First-principles data

1. Ba3La2(CO3)5F2 (C2/m): HSE06 calculated bandgap 6.39 eV
2. CaTe2O5 (P21/c): r2SCAN calculated bandgap 3.89 eV
3. orthorhombic-I HfO2: r2SCAN energy of the self-trapped hole level above the valence band maximum 1.72 eV, self-trapped hole (STH) binding energy 0.634 eV
4. ZrAl2Si (112) surface (I-4m2): r2SCAN meta-GGA (r2SCAN) adsorption energy for *Cl -2.065 eV